When orthorhombic O4SeSr (Cmcm, No. 63) is calculated with r²SCAN, the upper limit of the phonon spectrum is 944 cm^-1, the highest LO phonon frequency at Γ is 944 cm^-1, the average phonon frequency is 369 cm^-1, the Debye temperature from the mean lattice vibrational frequency is 707 K, the largest gap in the phonon spectrum is 353 cm^-1 and the zero-point energy is 68.6 meV/atom.
When trigonal BaO8PtV2 (P-3, No. 147) is calculated with r²SCAN, the upper limit of the phonon spectrum is 960 cm^-1, the highest LO phonon frequency at Γ is 960 cm^-1, the average phonon frequency is 393 cm^-1, the Debye temperature from the mean lattice vibrational frequency is 754 K, the largest gap in the phonon spectrum is 230 cm^-1 and the zero-point energy is 73.1 meV/atom.
We ran r²SCAN+rVV10 on orthorhombic Cl7Ga2K (Pna21, No. 33) and found that its upper limit of the phonon spectrum is 423 cm^-1, its highest LO phonon frequency at Γ is 423 cm^-1, its average phonon frequency is 167 cm^-1, its Debye temperature from the mean lattice vibrational frequency is 321 K, its largest gap in the phonon spectrum is 102 cm^-1 and its zero-point energy is 31.1 meV/atom.
When NaScCl4 (Pbcn) is calculated with r²SCAN+rVV10, the upper limit of the phonon spectrum is 387 cm^-1, the highest LO phonon frequency at Γ is 387 cm^-1, the average phonon frequency is 173 cm^-1, the Debye temperature from the mean lattice vibrational frequency is 332 K, the largest gap in the phonon spectrum is 27 cm^-1 and the zero-point energy is 32.2 meV/atom.
We ran r²SCAN+rVV10 on tetragonal Ba4In2Se5Te2 (P4/mbm, No. 127) and found that its upper limit of the phonon spectrum is 242 cm^-1, its average phonon frequency is 105 cm^-1, its Debye temperature from the mean lattice vibrational frequency is 201 K, its largest gap in the phonon spectrum is 36 cm^-1, its zero-point energy is 19.5 meV/atom and its specific heat cv at 298 K is 0.221 J g⁻¹ K⁻¹.
When monoclinic F5Mn3O (C2/m, No. 12) is calculated with r²SCAN+U, the upper limit of the phonon spectrum is 627 cm^-1, the average phonon frequency is 269 cm^-1, the Debye temperature from the mean lattice vibrational frequency is 515 K, the largest gap in the phonon spectrum is 57 cm^-1, the zero-point energy is 49.9 meV/atom and the specific heat cv at 298 K is 0.695 J g⁻¹ K⁻¹.
When B4 MgSe is calculated with r²SCAN+rVV10, the upper limit of the phonon spectrum is 347 cm^-1, the highest LO phonon frequency at Γ is 347 cm^-1, the average phonon frequency is 192 cm^-1, the Debye temperature from the mean lattice vibrational frequency is 369 K, the largest gap in the phonon spectrum is 95 cm^-1 and the zero-point energy is 35.8 meV/atom.
We ran r²SCAN+U on tetragonal CuMnO10Te4 (P42/nbc, No. 133) and found that its upper limit of the phonon spectrum is 765 cm^-1, its average phonon frequency is 333 cm^-1, its Debye temperature from the mean lattice vibrational frequency is 639 K, its largest gap in the phonon spectrum is 66 cm^-1, its zero-point energy is 62.0 meV/atom and its specific heat cv at 298 K is 0.396 J g⁻¹ K⁻¹.
When tetragonal LaO2TeY (I4mm, No. 107) is calculated with r²SCAN, the upper limit of the phonon spectrum is 557 cm^-1, the highest LO phonon frequency at Γ is 543 cm^-1, the average phonon frequency is 235 cm^-1, the Debye temperature from the mean lattice vibrational frequency is 450 K, the largest gap in the phonon spectrum is 63 cm^-1 and the zero-point energy is 43.7 meV/atom.
We ran r²SCAN+rVV10 on orthorhombic P2Rb2Ti (Ibam, No. 72) and found that its upper limit of the phonon spectrum is 429 cm^-1, its average phonon frequency is 167 cm^-1, its Debye temperature from the mean lattice vibrational frequency is 321 K, its largest gap in the phonon spectrum is 48 cm^-1, its zero-point energy is 31.2 meV/atom and its specific heat cv at 298 K is 0.411 J g⁻¹ K⁻¹.
When monoclinic ordered MgSiAs1.5P0.5 (C2, No. 5) is calculated with r²SCAN, the upper limit of the phonon spectrum is 475 cm^-1, the highest LO phonon frequency at Γ is 475 cm^-1, the average phonon frequency is 245 cm^-1, the Debye temperature from the mean lattice vibrational frequency is 470 K, the largest gap in the phonon spectrum is 27 cm^-1 and the zero-point energy is 45.6 meV/atom.
When rhombohedral HfO12P3Ta (R3c, No. 161) is calculated with r²SCAN, the upper limit of the phonon spectrum is 1297 cm^-1, the average phonon frequency is 501 cm^-1, the Debye temperature from the mean lattice vibrational frequency is 960 K, the largest gap in the phonon spectrum is 275 cm^-1, the zero-point energy is 93.1 meV/atom and the specific heat cv at 298 K is 0.424 J g⁻¹ K⁻¹.
We ran r²SCAN on rhombohedral BBrEu2N2 (R-3m, No. 166) (remark: may be too low, without LO-TO splitting) and found that its upper limit of the phonon spectrum is 1757 cm^-1.
When hexagonal Cl3Nd3O6U (P63/m, No. 176) is calculated with r²SCAN, the upper limit of the phonon spectrum is 713 cm^-1, the average phonon frequency is 262 cm^-1, the Debye temperature from the mean lattice vibrational frequency is 503 K, the largest gap in the phonon spectrum is 87 cm^-1, the zero-point energy is 48.7 meV/atom and the specific heat cv at 298 K is 0.316 J g⁻¹ K⁻¹.
When cubic Cu3LaO12Rh4 (Im-3, No. 204) is calculated with r²SCAN (remark: may be too low, without LO-TO splitting), the upper limit of the phonon spectrum is 664 cm^-1.
When monoclinic C2N4OY2 (C2/c, No. 15) is calculated with r²SCAN, the upper limit of the phonon spectrum is 2152 cm^-1, the highest LO phonon frequency at Γ is 2152 cm^-1, the average phonon frequency is 539 cm^-1, the Debye temperature from the mean lattice vibrational frequency is 1033 K, the largest gap in the phonon spectrum is 729 cm^-1 and the zero-point energy is 100.2 meV/atom.
When O3-NaO2Sc is calculated with r²SCAN, the upper limit of the phonon spectrum is 659 cm^-1, the highest LO phonon frequency at Γ is 659 cm^-1, the average phonon frequency is 332 cm^-1, the Debye temperature from the mean lattice vibrational frequency is 638 K, the largest gap in the phonon spectrum is 0 cm^-1 and the zero-point energy is 61.8 meV/atom.
When monoclinic HoLiO8W2 (P2/c, No. 13) is calculated with r²SCAN, the upper limit of the phonon spectrum is 935 cm^-1, the highest LO phonon frequency at Γ is 935 cm^-1, the average phonon frequency is 382 cm^-1, the Debye temperature from the mean lattice vibrational frequency is 733 K, the largest gap in the phonon spectrum is 18 cm^-1 and the zero-point energy is 71.1 meV/atom.
When hexagonal BaGa2O4 (P63, No. 173) is calculated with r²SCAN, the upper limit of the phonon spectrum is 804 cm^-1, the average phonon frequency is 332 cm^-1, the Debye temperature from the mean lattice vibrational frequency is 637 K, the largest gap in the phonon spectrum is 82 cm^-1, the zero-point energy is 61.7 meV/atom and the specific heat cv at 298 K is 0.400 J g⁻¹ K⁻¹.
We ran r²SCAN+U on monoclinic CaFeLaO6Ti (Pc, No. 7) and found that its upper limit of the phonon spectrum is 747 cm^-1, its average phonon frequency is 326 cm^-1, its Debye temperature from the mean lattice vibrational frequency is 626 K, its largest gap in the phonon spectrum is 123 cm^-1, its zero-point energy is 60.7 meV/atom and its specific heat cv at 298 K is 0.526 J g⁻¹ K⁻¹.
We ran r²SCAN on orthorhombic HgO3Zn2 (Fdd2, No. 43) (remark: may be too low, without LO-TO splitting) and found that its upper limit of the phonon spectrum is 547 cm^-1.
When orthorhombic CaO2 (Pna21, No. 33) is calculated with r²SCAN, the upper limit of the phonon spectrum is 888 cm^-1, the average phonon frequency is 334 cm^-1, the Debye temperature from the mean lattice vibrational frequency is 640 K, the largest gap in the phonon spectrum is 373 cm^-1, the zero-point energy is 62.1 meV/atom and the specific heat cv at 298 K is 0.830 J g⁻¹ K⁻¹.
We ran r²SCAN+U on monoclinic NiO8P2V (P21/m, No. 11) and found that its upper limit of the phonon spectrum is 1297 cm^-1, its highest LO phonon frequency at Γ is 1296 cm^-1, its average phonon frequency is 500 cm^-1, its Debye temperature from the mean lattice vibrational frequency is 959 K, its largest gap in the phonon spectrum is 159 cm^-1 and its zero-point energy is 93.0 meV/atom.
We ran r²SCAN on Li2PdH2 (I4/mmm) and found that its upper limit of the phonon spectrum is 1824 cm^-1, its average phonon frequency is 534 cm^-1, its Debye temperature from the mean lattice vibrational frequency is 1024 K, its largest gap in the phonon spectrum is 734 cm^-1, its zero-point energy is 99.3 meV/atom and its specific heat cv at 298 K is 0.677 J g⁻¹ K⁻¹.
When rhombohedral CoF6Ge (R-3, No. 148) is calculated with r²SCAN+U, the upper limit of the phonon spectrum is 689 cm^-1, the highest LO phonon frequency at Γ is 686 cm^-1, the average phonon frequency is 320 cm^-1, the Debye temperature from the mean lattice vibrational frequency is 614 K, the largest gap in the phonon spectrum is 48 cm^-1 and the zero-point energy is 59.5 meV/atom.
When monoclinic CaI4Sn (C2/m, No. 12) is calculated with r²SCAN+rVV10, the upper limit of the phonon spectrum is 209 cm^-1, the highest LO phonon frequency at Γ is 209 cm^-1, the average phonon frequency is 87 cm^-1, the Debye temperature from the mean lattice vibrational frequency is 166 K, the largest gap in the phonon spectrum is 20 cm^-1 and the zero-point energy is 16.1 meV/atom.
When monoclinic NH4CN7 (P21, No. 4) is calculated with r²SCAN+rVV10, the upper limit of the phonon spectrum is 3519 cm^-1, the highest LO phonon frequency at Γ is 3519 cm^-1, the average phonon frequency is 1022 cm^-1, the Debye temperature from the mean lattice vibrational frequency is 1961 K, the largest gap in the phonon spectrum is 709 cm^-1 and the zero-point energy is 190.1 meV/atom.
We ran r²SCAN+U+rVV10 on Mn(CO3)(O2) (P1) and found that its upper limit of the phonon spectrum is 1571 cm^-1 and its highest LO phonon frequency at Γ is 1571 cm^-1.
We ran r²SCAN on SrGa2P2 (P63/mmc) and found that its upper limit of the phonon spectrum is 345 cm^-1, its highest LO phonon frequency at Γ is 345 cm^-1, its average phonon frequency is 197 cm^-1, its Debye temperature from the mean lattice vibrational frequency is 378 K, its largest gap in the phonon spectrum is 16 cm^-1 and its zero-point energy is 36.6 meV/atom.
When zincochromite (Cr2O4Zn) is calculated with r²SCAN+U, the upper limit of the phonon spectrum is 704 cm^-1, the highest LO phonon frequency at Γ is 689 cm^-1, the average phonon frequency is 404 cm^-1, the Debye temperature from the mean lattice vibrational frequency is 775 K, the largest gap in the phonon spectrum is 8 cm^-1 and the zero-point energy is 75.1 meV/atom.
When orthorhombic B3Ge (Imma, No. 74) is calculated with r²SCAN, the upper limit of the phonon spectrum is 1051 cm^-1, the highest LO phonon frequency at Γ is 1050 cm^-1, the average phonon frequency is 575 cm^-1, the Debye temperature from the mean lattice vibrational frequency is 1103 K, the largest gap in the phonon spectrum is 36 cm^-1 and the zero-point energy is 106.9 meV/atom.
We ran r²SCAN on tetragonal Co2GaSbV2 (I-42d, No. 122) and found that its upper limit of the phonon spectrum is 351 cm^-1, its highest LO phonon frequency at Γ is 351 cm^-1, its average phonon frequency is 220 cm^-1, its Debye temperature from the mean lattice vibrational frequency is 422 K, its largest gap in the phonon spectrum is 0 cm^-1 and its zero-point energy is 41.0 meV/atom.